ABW-type AlO<sub>4</sub>RbSi by DFT (r2SCAN) (remark: without LO-TO splitting) => highest phonon wavenumber at q = 0 (without LO–TO splitting) 1131 1/cm
CuSbYb (space group P6<sub>3</sub>/mmc, hexagonal) by r2SCAN + spin-orbit coupling (remark: The undoped crystal's own electrons and holes change the coefficient by 10 μV/K or more up to 10²¹ per cm³ at 300 K, up to 10²¹ at 600 K and up to 10²¹ at 900 K, and the second set's often at heavier doping and lower temperature too. Those values, of which some even have their sign reversed, hang on the overlap, and on giving electrons and holes the same relaxation time. r2SCAN can close a real gap) => intrinsic Seebeck coefficient at 300 K with DOS scattering -68 μV K⁻¹, intrinsic Seebeck coefficient at 600 K with DOS scattering -61 μV K⁻¹, intrinsic Seebeck coefficient at 900 K with DOS scattering -60 μV K⁻¹